{"compound": "gas-phase dissociative electron attachment e⁻ + Ru(Me-amd)(CO) → Ru(CO) + Me-amd⁻", "system": "Me-amd: N,N'-dimethylacetamidinato", "method": "B2GP-PLYP-D3(BJ)//ωB97X-D3(BJ)", "remark": "not checked against measurements", "thermodynamic threshold (T = 0 K) [eV]": 1.85}
{"compound": "gas-phase dissociative ionization e⁻ + BMe(NH3) → BMe⁺ + NH3 + 2 e⁻", "method": "CCSD(T)//ωB97X-D3(BJ)", "remark": "not checked against measurements", "thermodynamic threshold (T = 0 K) [eV]": 9.14}
{"compound": "hydroxylated m-HfO2(-111) with terminal and bridging OH coverages of 2.3 and 2.3 nm⁻²", "system": "surface Hf atom (bonded to 6 O, and to N of the adsorbate; 1.5 Å below the adsorbate-free surface's top heavy atom) beside intact adsorbed trimethyl(pyrrolidino)silane, adsorbed at a surface density of 0.76 × 10¹⁴ per cm²", "method": "r2SCAN ΔSCF on r2SCAN+rVV10 geometries", "remark": "its lab check passed, but had no case like this; less sure for a transition metal in a compound", "Hf 4f7/2 core-level shift with respect to the substrate line [eV]": 0.21, "Hf 4f7/2 XPS shift due to initial-state effects, measured from the substrate's own peak [eV]": 0.20, "screening component of the substrate-referenced hafnium 4f7/2 binding-energy shift [eV]": 0.01}
{"compound": "Al DB with three N back bonds near the Si3N4/Al0.25Ga0.75N interfaces on the polar faces", "system": "0.7 Å into the Al0.25Ga0.75N from interface 1, the metal face, (0001), of Al0.25Ga0.75N against Si3N4, total charge 0, reaction: Al-H + H′2 → Al-H′ + HH′", "method": "r2SCAN", "remark": "one path at one site in one model; not checked against measurements", "reactant-state energy measured from the neutral passivated site and a gas-phase H2 molecule at infinite separation [eV]": 0.79, "E_final − [E(isolated neutral passivated site) + E(H2, gas)] [eV]": 0.79}
{"compound": "decomposition of the ZnCl adsorbate to Zn and Cl adatoms on iridium (111)", "method": "r2SCAN+rVV10//rev-vdW-DF2", "remark": "this method puts whole depositions too far uphill", "ΔrE for separately adsorbed species [eV]": 0.19}
{"compound": "breakdown of CHCCHCCHCO already adsorbed on ruthenium (0001) into CHCCHCCH* and CO*", "method": "harmonic transition-state theory on optB88-vdW//rev-vdW-DF2", "remark": "the same calculation in rev-vdW-DF2 missed its lab check on barriers", "log10 of the forward rate coefficient in s⁻¹ at 200 °C": 4.0, "log10 of the forward rate coefficient in s⁻¹ at 300 °C": 5.7, "log10 of the forward rate coefficient in s⁻¹ at 400 °C": 6.9, "log10 kb (s⁻¹ per site, unit coverages) at 300 °C": 1.8}
{"compound": "wurtzite AlN containing 16.7 at.% boron relative to total cations", "system": "(0001)-oriented film at -3% biaxial strain, single Al40B8N48 special quasirandom structure, lowest unconstrained polarization-switching path found for 48 formula units", "method": "r2SCAN", "remark": "not checked against measurements", "polarization switching barrier [meV per formula unit]": 77.5}
{"compound": "Mg2Ni3Si Laves phase", "method": "r2SCAN + Boltzmann transport", "remark": "this method missed its lab check", "ρa(673 K), phonon-limited [micro-ohm cm]": 56.0, "ρc(673 K), phonon-limited [micro-ohm cm]": 16.1, "average electrical resistivity over crystal directions at 673 K, phonon scattering only [micro-ohm cm]": 30.6}
{"compound": "CH3-terminated amorphous SiO2 (4.1 Si-CH3 nm⁻²)", "system": "Hf atom (in HfI3; bonded to 3 I, and to O of the surface) of reacted HfI4 (split into HfI3 (on O) and I (on Si)), adsorbed at a surface density of 0.69 × 10¹⁴ per cm²", "method": "r2SCAN on r2SCAN+rVV10 geometries", "remark": "one small patch, and a learned potential made the glass; other products may be lower", "ground-state Bader charge of Hf [e]": 2.13, "atoms-in-molecules (AIM) charge on Hf with the core vacancy present and its charge counted [e]": 1.97, "screening electrons gained by the adsorbate with the core hole (Bader count, which overstates charge transfer)": 0.24}
{"compound": "rutile TiO2", "space_group": "P42/mnm", "system": "Ta on Ti's site", "method": "r2SCAN with HSE06 band edges + a polaron self-interaction correction", "remark": "such peaks were too low in GaN; this method missed its lab check on levels", "vertical emission energy for radiative hole capture by the 0 state [eV]": 2.58}
{"compound": "melt-quenched amorphous InGaZnO4 (quench rate 270 K/ps)", "system": "96 O atoms, defect-free quenched configuration #8", "method": "r2SCAN", "remark": "not checked against measurements; a learned potential made the glass", "initial-state O 1s core-electron binding energy (CEBE) relative to the mean of all O atoms, averaged across the 8 with bonds to 2 In and 1 Zn [eV]": -0.31, "initial-state O 1s core-electron binding energy (CEBE) relative to the mean of all O atoms, averaged across the 3 with bonds to 2 In and 2 Zn [eV]": -0.04, "initial-state O 1s core-electron binding energy (CEBE) relative to the mean of all O atoms, averaged across the 3 with bonds to 3 In and 1 Ga [eV]": 0.33, "mean initial-state O 1s BE shift of the 3 atoms with 4 In nearest neighbors (vs. the overall O mean) [eV]": -0.12, "initial-state O 1s core-electron binding energy (CEBE) relative to the mean of all O atoms, averaged across the 11 with bonds to 1 In and 2 Ga [eV]": 0.01, "mean initial-state ΔEB(O 1s) of the 14 atoms bonded to 1 In, 1 Ga and 1 Zn (vs. mean of all O) [eV]": -0.25}
{"compound": "the aqueous equilibrium [Pd(H2O)4]²⁺ + C2H4NO2⁻ ⇌ [Pd(C2H4NO2)(H2O)2]⁺ + 2 H2O", "system": "ligand, in any protonation state: glycinate", "method": "ωB97M-V/SMD//B3LYP-D4 with 12 explicit outer waters plus a DLPNO-CCSD(T) correction found without them", "remark": "the same calculation in ωB97M-V/SMD missed its lab check; the method's mean absolute error on like measurements is 2.3 log units; a structure keeps a stray imaginary mode", "log stability constant (log₁₀ K) at 25 °C": 18.3}
{"compound": "SiCl3OC(CH3)(CHC(CH3)(O)) adsorbed on Si-terminated CoSi2(111)", "method": "RPBE//rev-vdW-DF2", "remark": "the same calculation in rev-vdW-DF2 missed its lab check; a lower, chelated state may have been missed", "surface binding energy of the adsorbate, Eb (negative if bound) [eV]": 0.54, "ΔE_form against gas-phase CH4, H2O, SiH4, HCl and H2 [eV]": 4.59}
{"compound": "aqueous species Ce(OH)3(H2O)4⁺", "system": "pentagonal bipyramidal, S = 0", "method": "B3LYP-D4/C-PCM with no outer waters", "highest harmonic vibrational frequency [cm^-1]": 3836}
{"compound": "S substituting for W at the coincidence interface of tetragonal WSi2(110) with Ta-terminated WC-type TaN(0001)", "system": "1 solute per 0.71 nm², 4:9 surface unit cell match, twist angle 0.2°, TaN strain 3.1% and 2.3%", "method": "PBEsol", "remark": "the same calculation in r2SCAN missed its lab check; an idealized interface, with no sites tried inside the TaN; the conductor would break within itself first", "Rice-Wang change in cleavage work per impurity atom (negative when embrittling), impurity left on the TaN side of the cleaved interface [eV]": -4.59}
{"compound": "amorphous Si3N4, surface groups: 4.3 NH2/nm² + 4.3 NH/nm²", "system": "reaction N-H* + SiCl4 → N-SiCl3* + HCl, at a gas pressure of 10 Pa, in a 1.16 nm² simulation cell", "method": "transition-state theory on r2SCAN+rVV10", "remark": "this method missed its lab check on sticking probabilities; includes a surface proton's move; its edge-sharing tetrahedra may be unusually reactive; one patch of a glass that a learned potential made; the slab has a lower form", "activation energy for reaction out of the adsorbed state from the Arrhenius equation at 250 °C [eV]": 0.66, "lg(A/s⁻¹) for the forward reaction of the adsorbed reactant, T = 250 °C": 13.0, "log10 k_fwd (k_fwd in s⁻¹, adsorbed reactant) at 250 °C": 6.7}